Simulation summary

La3Sb2O (Pnma) / r2SCAN+rVV10 / N_5d(EF) of La in states/(eV·La atom) 0.99 / N_4f(EF) of La in states/(eV·La atom) 0.089 / N_5s(EF) of Sb in states/(eV·Sb atom) 0.004 / N_5p(EF) of Sb in states/(eV·Sb atom) 0.087 / N_2p(EF) of O in states/(eV·O atom) 0.056
PdAg₃ (No. 221) / r²SCAN / N_4d(EF) of Pd in states/(eV·Pd atom) 0.18 / N_4d(EF) of Ag in states/(eV·Ag atom) 0.056
Y2NiRh (P4/mmm) / r²SCAN / N_4d(EF) of Y in states/(eV·Y atom) 0.44 / N_3d(EF) of Ni in states/(eV·Ni atom) 0.51 / N_4d(EF) of Rh in states/(eV·Rh atom) 0.38
C₁₂H₁₆AuS₈ (No. 1) / r2SCAN+rVV10 / N_5d(EF) of Au in states/(eV·Au atom) 0.093 / N_2p(EF) of C in states/(eV·C atom) 0.12 / N_1s(EF) of H in states/(eV·H atom) 0.002 / N_3p(EF) of S in states/(eV·S atom) 0.38
CaBiO₃ (No. 148) / r²SCAN / N_3d(EF) of Ca in states/(eV·Ca atom) 0.028 / N_6s(EF) of Bi in states/(eV·Bi atom) 0.17 / N_6p(EF) of Bi in states/(eV·Bi atom) 0.011 / N_2p(EF) of O in states/(eV·O atom) 0.15
Ho₅Mg₂₄ (No. 217) / r²SCAN / N_5d(EF) of Ho in states/(eV·Ho atom) 1.67
CaLaMg₄Ir₂ (No. 38) / r²SCAN / N_3d(EF) of Ca in states/(eV·Ca atom) 0.35 / N_5d(EF) of La in states/(eV·La atom) 0.98 / N_4f(EF) of La in states/(eV·La atom) 0.094 / N_5d(EF) of Ir in states/(eV·Ir atom) 0.38
Ni₄ZnSn (No. 12) / r²SCAN / N_3d(EF) of Ni in states/(eV·Ni atom) 0.71 / N_3d(EF) of Zn in states/(eV·Zn atom) 0.017 / N_5s(EF) of Sn in states/(eV·Sn atom) 0.079 / N_5p(EF) of Sn in states/(eV·Sn atom) 0.28
BaLaPd₄Sn₂ (No. 187) / r²SCAN / N_5d(EF) of Ba in states/(eV·Ba atom) 0.50 / N_5d(EF) of La in states/(eV·La atom) 0.63 / N_4f(EF) of La in states/(eV·La atom) 0.081 / N_4d(EF) of Pd in states/(eV·Pd atom) 0.31 / N_5s(EF) of Sn in states/(eV·Sn atom) 0.034 / N_5p(EF) of Sn in states/(eV·Sn atom) 0.94
VMn₄Al₃ (No. 123) / r²SCAN / N_3d(EF) of V in states/(eV·V atom) 0.31 / N_3d(EF) of Mn in states/(eV·Mn atom) 0.52 / N_3p(EF) of Al in states/(eV·Al atom) 0.19
Ta₂NbSe₂S₄ (No. 156) / r2SCAN+rVV10 / N_5d(EF) of Ta in states/(eV·Ta atom) 1.17 / N_4d(EF) of Nb in states/(eV·Nb atom) 0.40 / N_4p(EF) of Se in states/(eV·Se atom) 0.081 / N_3p(EF) of S in states/(eV·S atom) 0.15
BaPt₂Ga (No. 166) / r²SCAN / N_5d(EF) of Ba in states/(eV·Ba atom) 0.38 / N_5d(EF) of Pt in states/(eV·Pt atom) 0.25 / N_4s(EF) of Ga in states/(eV·Ga atom) 0.073 / N_4p(EF) of Ga in states/(eV·Ga atom) 0.43
La₂Pt (No. 36) / r²SCAN / N_5d(EF) of La in states/(eV·La atom) 1.19 / N_4f(EF) of La in states/(eV·La atom) 0.13 / N_5d(EF) of Pt in states/(eV·Pt atom) 0.17
BaAgAuSb₂ (No. 129) / r2SCAN+rVV10 / N_5d(EF) of Ba in states/(eV·Ba atom) 0.22 / N_4d(EF) of Ag in states/(eV·Ag atom) 0.094 / N_5d(EF) of Au in states/(eV·Au atom) 0.16 / N_5s(EF) of Sb in states/(eV·Sb atom) 0.033 / N_5p(EF) of Sb in states/(eV·Sb atom) 0.57
La₂InGa₃ (No. 69) / r²SCAN / N_5d(EF) of La in states/(eV·La atom) 0.87 / N_4f(EF) of La in states/(eV·La atom) 0.061 / N_5s(EF) of In in states/(eV·In atom) 0.010 / N_5p(EF) of In in states/(eV·In atom) 0.19 / N_4s(EF) of Ga in states/(eV·Ga atom) 0.009 / N_4p(EF) of Ga in states/(eV·Ga atom) 0.20
Zr₃Ag₄Zn₂ (No. 66) / r²SCAN / N_4d(EF) of Zr in states/(eV·Zr atom) 0.69 / N_4d(EF) of Ag in states/(eV·Ag atom) 0.037 / N_3d(EF) of Zn in states/(eV·Zn atom) 0.007
Co₂Ni₁₃ (No. 2) / r²SCAN / N_3d(EF) of Co in states/(eV·Co atom) 0.87 / N_3d(EF) of Ni in states/(eV·Ni atom) 0.95
FeNiPt2 (P4/mmm) / r²SCAN / N_3d(EF) of Fe in states/(eV·Fe atom) 0.66 / N_3d(EF) of Ni in states/(eV·Ni atom) 1.89 / N_5d(EF) of Pt in states/(eV·Pt atom) 0.48
Hf₃NbZn₁₂ (No. 123) / r²SCAN / N_5d(EF) of Hf in states/(eV·Hf atom) 1.57 / N_4d(EF) of Nb in states/(eV·Nb atom) 1.47 / N_3d(EF) of Zn in states/(eV·Zn atom) 0.017
PdAuZn₄ (No. 12) / r²SCAN / N_4d(EF) of Pd in states/(eV·Pd atom) 0.15 / N_5d(EF) of Au in states/(eV·Au atom) 0.054 / N_3d(EF) of Zn in states/(eV·Zn atom) 0.006
Mg₃Ag₄Al (No. 139) / r²SCAN / N_4d(EF) of Ag in states/(eV·Ag atom) 0.027 / N_3p(EF) of Al in states/(eV·Al atom) 0.37
Co₄ZnGe₆ (No. 121) / r²SCAN / N_3d(EF) of Co in states/(eV·Co atom) 0.37 / N_3d(EF) of Zn in states/(eV·Zn atom) 0.004 / N_4s(EF) of Ge in states/(eV·Ge atom) 0.021 / N_4p(EF) of Ge in states/(eV·Ge atom) 0.12
TaNb₁₄Mo (No. 123) / r²SCAN / N_5d(EF) of Ta in states/(eV·Ta atom) 1.23 / N_4d(EF) of Nb in states/(eV·Nb atom) 1.15 / N_4d(EF) of Mo in states/(eV·Mo atom) 0.86
Zr3TaV8 (R3m) / r²SCAN / N_4d(EF) of Zr in states/(eV·Zr atom) 1.28 / N_5d(EF) of Ta in states/(eV·Ta atom) 1.05 / N_3d(EF) of V in states/(eV·V atom) 1.28